{"formula": "gaseous Co(SiH3)(CO)⁻", "case": "doublet, anion of: carbonyl(silyl)cobalt", "xc": "ωB97X-D3(BJ)", "Co-Si internuclear distance [angstrom]": 2.406, "Co-C internuclear distance [angstrom]": 1.705, "θ(C–Co–Si) [°]": 179}
{"formula": "Ge substituted for one Mo atom 0.1 Å beneath the Mo/Si-terminated tetragonal MoSi₂(110) surface", "xc": "rev-vdW-DF2", "remark": "this method missed its lab check on pure metals", "substitution energy of Ge for Mo relative to bulk Ge and bulk Mo [eV]": 1.47, "ΔE_seg (this site minus the equivalent site at 4.6 Å depth) [eV]": -3.33}
{"formula": "PtPb₂ intermetallic", "sg": "#140", "case": "r2SCAN structure", "xc": "r²SCAN", "specific Sharvin conductance, (001) plane [×10¹⁵ S/m²]": 0.441, "specific Sharvin conductance, (100) plane [×10¹⁵ S/m²]": 0.597, "specific Sharvin conductance, (110) plane [×10¹⁵ S/m²]": 0.598, "specific Sharvin conductance, (101) plane [×10¹⁵ S/m²]": 0.510, "specific Sharvin conductance, (111) plane [×10¹⁵ S/m²]": 0.536}
{"formula": "amorphous phase of InGaZnO₄ (270 K/ps quench)", "case": "O atom (bonded to 1 In, 1 Ga and 1 Zn; 2.83 Å from the defect) at interstitial H (charge -1; as H on metal; nearest metals Zn at 1.7 Å, In at 1.8 Å, Ga at 2.5 Å, Zn at 3.3 Å and Zn at 3.3 Å)", "xc": "r²SCAN", "remark": "not checked against measurements; a learned potential made the glass; usually not the lowest form at this charge; without the cell's charged background, about 0.2 eV higher per unit of positive charge; with the core hole its sign may differ", "O 1s binding energy shift without final-state effects, relative to the O average in the defect-free film [eV]": -0.12, "ΔE_B(O 1s, initial state) with respect to the same site in the defect-free cell [eV]": -0.12}
{"formula": "free-standing (011) slab of polar orthorhombic (Pca21) Hf₀.₅Zr₀.₅O₂ with 8 cation layers", "case": "polar axis c, Hf and Zr in alternate planes, with 1 H2O taken up on each face and 1 × (H⁺ taken off on the positive face and H⁺ added on the negative face) per 37 Å² cell", "xc": "r2SCAN+rVV10", "remark": "not checked against measurements; sensitive to the arrangement of H", "vacuum level step across the film (positive-polarization side minus negative-polarization side) [eV]": 0.26}
{"formula": "Ir (100) surface, no adsorbates", "case": "1.18 nm² cell", "xc": "r2SCAN+rVV10", "work function Φ [eV]": 5.73}
{"formula": "Ni(CH₂CHCH) adsorbed on δ-Ni₂Si(100) (b < a < c setting) with Ni termination", "xc": "rev-vdW-DF2", "shortest Ni–Si bond length between adsorbate and surface [angstrom]": 2.25, "shortest Ni(adsorbate)–Ni(surface) bond length [angstrom]": 2.51, "shortest C–Ni bond length between adsorbate and surface [angstrom]": 1.95, "shortest C–Si bond length between adsorbate and surface [angstrom]": 2.23, "shortest H–Ni bond length between adsorbate and surface [angstrom]": 1.75, "longest Ni–C bond in the adsorbed species [angstrom]": 2.21}
{"formula": "amorphous HfO2 with 6.7 OH per nm²", "case": "reaction O-[C4H12NSi]* + Hf(OtBu)4 → O-Hf(OtBu)3* + [C4H12NSi]OtBu (Hf(OtBu)4 = tetrakis(tert-butoxo)hafnium) at a full inhibitor layer of bis(dimethylamino)dimethylsilane (bound by SiMe2(NMe2)2 + H* → SiC4H12N* + C2H7N; 1.7 per nm²), less one molecule per cell,, 1.19 nm² cell", "xc": "optB88-vdW//r2SCAN+rVV10", "remark": "not checked against measurements; one patch of a glass that a learned potential made", "adsorbed-product state energy with respect to the isolated reactants [eV]": -0.96, "reaction energy between isolated reactants and isolated products [eV]": -0.08}
{"formula": "orthorhombic Pca2₁ ZrO₂", "case": "(011) film at +1% biaxial strain, single domain, axis 1 the long one and 3 along the polarization as counted from fluorite", "xc": "r²SCAN", "remark": "not checked against measurements", "elastic stiffness coefficient c44 (Voigt notation) [GPa]": 85, "elastic stiffness coefficient c55 (Voigt notation) [GPa]": 75, "elastic stiffness coefficient c66 (Voigt notation) [GPa]": 114}
{"formula": "amorphous Ga-Zn oxide (Ga:Zn = 5:1)", "case": "O atom (bonded to 2 Ga and 1 Zn; 2.83 Å from the defect) at an O vacancy holding one H (charge +1; as H on metal; the missing O was bonded to 2 Ga and 1 Zn; nearest metals Ga at 1.9 Å, Ga at 2.0 Å, Ga at 3.2 Å, Ga at 3.3 Å and Zn at 3.5 Å)", "xc": "HSE06 on r2SCAN geometries", "remark": "such values missed their lab check; a learned potential made the glass", "¹⁷O C_Q [MHz]": 6.15}
{"formula": "12.5 cat.% Al + 6.25 cat.% Ge co-doped tetragonal HfO₂ (P42/nmc) with compensating O vacancies on 3.12% of O sites", "case": "stress-free, one quasi-random Hf26Al4Ge2O62 cell", "xc": "r2SCAN+rVV10", "remark": "not checked against measurements; the tetragonal cell is distorted, and is tetragonal only on average", "computed band-gap energy (counting any defect levels) [eV]": 4.6}
{"formula": "α-quartz silica", "case": "yttrium substituting for silicon, net spin 2 μB at charge +1 and 1 μB at charge 0", "xc": "HSE", "remark": "it has rearranged away from the named sites; the same atoms are lower as another defect; the carrier changes its orbital on the way; such barriers missed their lab check, and real ones can be far lower", "activation barrier for capture of a hole at charge 0, Marcus model [eV]": 0.04}
{"formula": "bare W(110)", "case": "reaction MoCl5 → MoCl4* + Cl* at a full inhibitor layer of hexanethiol (bound by HexSH → C6H13S* + ½ H2; 6.1 per nm²), 1.48 nm² cell", "xc": "r2SCAN+rVV10", "remark": "not checked against measurements; the inhibitors move aside, over an unknown barrier; the top may be a constrained point on the way into the layer", "apparent barrier (transition state vs. separated reactants) [eV]": 2.08, "change in transition-state energy due to the inhibitor (inhibited − uninhibited, most favorable site on each) [eV]": 8.84}
{"formula": "fluorite AuAl2(110) with a flat, clean surface", "case": "primitive surface cell", "xc": "r²SCAN", "remark": "not checked against measurements; the bare face reconstructs in a wider cell", "interband share of electron reflection": 0.12}
{"formula": "regular Si-O bond near the interface of nitrided SiO2 on 4H-SiC(11-20)", "case": "0.7 Å into the amorphous SiO2 from interface 1, total charge 0, reaction: Si-O + HF → Si-F + H-O", "xc": "r²SCAN", "remark": "one path at one site in one model; an end point may not be fully relaxed; not checked against measurements", "E_TS − E_IS [eV]": 1.11, "energy of the transition state relative to the final state [eV]": 0.17, "reaction energy, ΔE [eV]": 0.94}
{"formula": "reaction Ta(NH)* → TaN* + H* on N-terminated ε-TaN(10-11)", "xc": "harmonic transition-state theory on optB88-vdW//rev-vdW-DF2", "remark": "the same calculation in rev-vdW-DF2 missed its lab check on barriers", "log10 k_f(200 °C) in s⁻¹": 3.8, "log10 k_f(300 °C) in s⁻¹": 5.4, "log10 k_f(400 °C) in s⁻¹": 6.5, "log10 of the reverse rate coefficient in s⁻¹ per surface site at 300 °C, for unit coverages of the reacting species": -2.3}